Simulation summary

## adsorbate-free Ru (0001) facet, C atom (in C2H6Al; bonded to 3 H and Al) of the adsorbed product of the step AlMe3 → AlMe2* + Me*, surface coverage 0.99 nm⁻²
PBEsol ΔSCF on r2SCAN+rVV10 geometries results
remark: not checked against measurements; the product may have lower forms
core-level C 1s binding-energy shift (relative to C bonded to 3 H and Al in gaseous AlMe3, after adding the adsorbate-free surface's work function): -0.90 eV

## Si(100)-(2×1) with every dimer capped by one OH and one H, the OH groups aligned on one side of the row, C atom (bonded to 2 H, C and Ga; one of 3 alike) of intact adsorbed GaEt3, surface coverage 0.85 nm⁻²
r2SCAN ΔSCF on r2SCAN+rVV10 geometries results
remark: not checked against measurements
core-level C 1s binding-energy shift (relative to C bonded to 2 H, C and Ga in gaseous GaEt3): -1.92 eV
initial-state part of the C 1s shift (relative to C bonded to 2 H, C and Ga in gaseous GaEt3): -0.56 eV
final-state (screening) part of the C 1s shift (relative to C bonded to 2 H, C and Ga in gaseous GaEt3): -1.36 eV

## dried amorphous SiO$_2$ substrate with exposed, strained silicon sites and 1.4 × 10¹⁴ free OH groups per cm², C atom (bonded to 2 H, C and N; one of 2 alike) of intact adsorbed trimethyl(pyrrolidino)silane, surface coverage 0.69 nm⁻²
HSE06 ΔSCF on r2SCAN+rVV10 geometries results
remark: not checked against measurements; one small patch, and a learned potential made the glass; the surface is metastable, as it has a lower form
core-level C 1s binding-energy shift (relative to C bonded to 2 H, N and C in gaseous SiMe3(NC4H8)): 0.83 eV

## amorphous HfO2 with 6.7 OH per nm², C atom (bonded to 3 H and Si; one of 3 alike) of intact adsorbed SiHMe3, coverage 0.84 per nm²
r2SCAN ΔSCF on r2SCAN+rVV10 geometries results
remark: not checked against measurements; one small patch, and a learned potential made the glass
core-level C 1s binding-energy shift (relative to C bonded to 3 H and Si in gaseous SiHMe3): -0.86 eV
initial-state part of the C 1s shift (relative to C bonded to 3 H and Si in gaseous SiHMe3): 0.32 eV
final-state (screening) part of the C 1s shift (relative to C bonded to 3 H and Si in gaseous SiHMe3): -1.18 eV

## adsorbate-free Al (111) facet, C atom (in C2H6Ga; bonded to 3 H and Ga; one of 2 alike) of reacted GaMe3 (split into C2H6Ga (on Al) and CH3 (on Al)), surface coverage 0.91 nm⁻²
PBEsol ΔSCF on r2SCAN+rVV10 geometries results
remark: not checked against measurements; other products may be lower
core-level C 1s binding-energy shift (relative to C bonded to 3 H and Ga in gaseous GaMe3, after adding the adsorbate-free surface's work function): -2.04 eV

## clean α-Al$_2$O$_3$(0001) slab, C atom (bonded to 3 H and C; C-C 1.49 Å) of intact adsorbed acetone, surface coverage 0.73 nm⁻²
HSE06 ΔSCF on r2SCAN+rVV10 geometries results
remark: not checked against measurements; less sure, as electrons probably drifted into a level that the hole pulls down
core-level C 1s binding-energy shift (relative to C bonded to 3 H and C in gaseous acetone): 0.72 eV

## clean a-InGaZnO$_4$ slab, C atom (bonded to H, O and 2 C) of intact adsorbed iPrOH, surface coverage 0.86 nm⁻²
r2SCAN ΔSCF on r2SCAN+rVV10 geometries results
remark: not checked against measurements; one small patch, and a learned potential made the glass
core-level C 1s binding-energy shift (relative to C bonded to H, O and 2 C in gaseous iPrOH): 0.36 eV
initial-state part of the C 1s shift (relative to C bonded to H, O and 2 C in gaseous iPrOH): 1.52 eV
final-state (screening) part of the C 1s shift (relative to C bonded to H, O and 2 C in gaseous iPrOH): -1.16 eV

## bare RuAl(110), C atom (bonded to 3 H and Ga, and to Ru of the surface; one of 2 alike) of intact adsorbed GaMe3, coverage 1.00 per nm²
PBEsol ΔSCF on r2SCAN+rVV10 geometries results
remark: not checked against measurements; at best metastable, as a reacted form is lower
core-level C 1s binding-energy shift (relative to C bonded to 3 H and Ga in gaseous GaMe3, after adding the adsorbate-free surface's work function): -1.42 eV

## adsorbate-free Ir (111) facet, C atom (bonded to 3 H and N; one of 6 alike) of intact adsorbed ZrCp(NMe2)3, surface coverage 0.98 nm⁻²
PBEsol ΔSCF on r2SCAN+rVV10 geometries results
remark: not checked against measurements; at best metastable, as a reacted form is lower
core-level C 1s binding-energy shift (relative to C bonded to 3 H and N in gaseous ZrCp(NMe2)3, after adding the adsorbate-free surface's work function): -0.04 eV

## adsorbate-free Mo (110) facet, C atom (in C10H14CuO4; bonded to 3 H and C, and to Mo of the surface) of the adsorbed product of the step Cu(acac)2 → Cu(acac)* + acac*, surface coverage 0.89 nm⁻²
PBEsol ΔSCF on r2SCAN+rVV10 geometries results
remark: not checked against measurements; the product may have lower forms
core-level C 1s binding-energy shift (relative to C bonded to 4 H in gaseous CH4, after adding the adsorbate-free surface's work function): -1.06 eV

## hydroxylated MgO(111) surface with 13.1 bridging OH groups per nm², C atom (in CH3O3S; bonded to 3 H and S) of the adsorbed product of the step OH* + MeSO3H → O3SMe* + H2O, surface coverage 1.09 nm⁻²
PBEsol ΔSCF on r2SCAN+rVV10 geometries results
remark: not checked against measurements; the product may have lower forms
core-level C 1s binding-energy shift (relative to C bonded to 3 H and S in gaseous MeSO3H): -3.07 eV

## adsorbate-free W (110) facet, C atom (bonded to 2 H, C and Ru; one of 2 alike) of intact adsorbed tricarbonyl(2,3-dimethylbutadiene)ruthenium, surface coverage 0.88 nm⁻²
PBEsol ΔSCF on r2SCAN+rVV10 geometries results
remark: not checked against measurements; at best metastable, as a reacted form is lower
core-level C 1s binding-energy shift (relative to C bonded to 2 H, C and Ru in gaseous Ru(dmbd)(CO)3, after adding the adsorbate-free surface's work function): -1.23 eV